First-principles data

Formula  Symmetry  System  Functional  Remark  Result  measured
Li4NI  No. 166  neutral H at an interstitial site, pure-element reservoirs, 24-atom supercell  PBE  -  E_form 0.5 eV  -
MoSTe  No. 160  ultrathin sheet, 1L  PET-OMat-S+D3(BJ) (machine-learned potential)  -  cleavage energy 0.6 J/m^2  -
ReTaSi4  No. 12  (110) surface, 9.0 Å slab  PBEsol  -  work function 4.9 eV  -
TeSe3O12  No. 2  -  MACE-MPA-0+D3(BJ) (machine-learned potential)  -  volume per atom 11 Å³/atom  -
rutile MoO2  No. 136  -  PBEsol  -  highest spin moment of any atom 1.756 μB  -
YScGa4N6  Cm  -  SevenNet-l3i5 (machine-learned potential)  -  formation energy per atom -0.8 eV atom⁻¹  -
InGaTe2  R-3m  neutral Ga vacancy, 28-atom cell, from the pure elements  LDA  -  E_form 0.2 eV  -
CuAl  No. 166  -  LDA  -  DOS near E_F (about ±0.4 eV) 0.322 states/eV per atom  -
WTiO5  No. 31  (100) surface, 9.4 Å slab  r²SCAN  -  γ_surf 0.8 J/m^2  -
SiO2  No. 119  neutral missing O atom (site 3 of 3), 30-atom host supercell  PBEsol  -  mean radial shift ⟨Δr⟩ of the defect's first neighbours (negative if inward) -0.262 Å; maximum change in position of a host atom 0.264 Å  -
Bi2Sb2SeTe5  No. 6  ultrathin sheet, 2-layer  r2SCAN+D3(BJ)  doubtful  E_vac − E_CBM 4.5 eV  -
AgLi  -  (110)-cut slab, t ≈ 13 Å, outermost Li atoms replaced with Ti  PBE  -  mean nearest-neighbour distance 2.743 Å; thickness d from the bottommost to the topmost atom 11.45 Å; separation between a replacement atom and the closest atom in the rest of the thin film 2.752 Å  -
KRbBrI  No. 123  Ba substituting for Rb, x_Ba = 12.5%  PBE+D3  doubtful  total magnetic moment per cell 0.000 μB; highest spin moment of any atom 0.000 μB  -
Hf2Mo2C3  R3m  neutral C vacancy (site 1 of 3), 28-atom cell  PBEsol  -  DOS near E_F (about ±0.4 eV) 0.457 states/eV per atom  -
BiSbSe2Te  No. 160  ultrathin sheet, 1L  PBE+D3(BJ)  -  E_vac − E_CBM 4.7 eV  -
VNb2CN2  No. 139  -  PBEsol  -  DOS near E_F (about ±0.2 eV) 0.575 states/eV per atom; G_Hill 159.2 GPa; Hill Young's modulus E_H 397.8 GPa; C11 563.4 GPa; C12 271.1 GPa; C13 95.85 GPa  -
HfO2  No. 137  (100) surface, 3.5 Å slab  PBE+rVV10L  doubtful: it includes the strain energy of another functional's geometry  γ_surf 1.1 J/m^2  -
Ta2NbSi6  C222  neutral Ta vacancy, 36-atom cell  WC  -  DOS near E_F (about ±0.4 eV) 0.295 states/eV per atom  -
fcc Co  -  (111) surface, 16.0 Å slab  PBEsol  -  net magnetization 1.6 μB/atom  -
GaAlN2  No. 156  neutral Ga on the Al site, 36-atom host supercell  HSE06@PBE  -  theoretical widest gap in the density of states around E_F 3.936 eV; theoretical E_LUMO − E_HOMO 3.936 eV  -
Si2GeO6  C222  -  r2SCAN+D3(BJ)  doubtful: the cell and its end members may not have kept one structure  SiO2–GeO2 mixing energy (P6222 endmembers as reference) 3.770 meV/atom  -
Ti2SrBaO6  No. 123  -  PBEsol  -  volume per atom 12 Å³/atom  -
Si3Ge2Sn  No. 44  (100) surface, slab thickness 6.0 Å, H-passivated  PET-MAD-S 1.6 (machine-learned potential)  -  excess energy per unit surface area vs. the bulk and free H2 molecules 0.337 J/m^2  -
PtTe2  No. 164  -  r²SCAN  -  DOS near E_F (about ±0.4 eV) 0.332 states/eV per atom  -
B1 ZrN  -  neutral missing Zr atom, 32-atom supercell, N-rich conditions  LDA  doubtful: it includes the strain energy of another functional's geometry  E_form -0.3 eV  -
B1 PbSe  -  As substituting for Se, 1 of 16 replaced  PBEsol  -  lattice parameter a 6.088 Å; average distance from the dopant site to its 6 nearest neighbors 2.982 Å; volumetric strain based on volume per atom -0.785 %  -
MoWGe2Si2  No. 99  -  PBE  -  volume per atom 15 Å³/atom  -
NbTa3C3  No. 160  P substituting for C (site 2 of 3), 1 of 12 replaced  vdW-DF-C09  -  DOS near E_F (about ±0.4 eV) 0.378 states/eV per atom  -
B3 AlAs  -  -  PBE+D3  doubtful: it includes the strain energy of another functional's geometry  formation energy per atom -0.5 eV atom⁻¹  formation enthalpy -116.3 kJ/mol, or -0.6027 eV/atom (cubic, 298 K)
ZrHf7C4N4  No. 42  neutral missing C atom (site 1 of 2), 32-atom host supercell  PBEsol  -  mean radial shift ⟨Δr⟩ of the defect's first neighbours (negative if inward) 0.075 Å; maximum change in position of a host atom 0.088 Å  -
ZnMnSe2  No. 156  (11-20) surface, 8.1 Å slab  PBE  -  highest spin moment of any atom 4.290 μB  -
Zn4Te3S  No. 215  -  Stillinger-Weber (force field)  -  highest Gamma-point phonon wavenumber of the calculated cell 406.4 cm-1; ZnTe–ZnS mixing energy (F-43m endmembers as reference) 27.16 meV/atom  -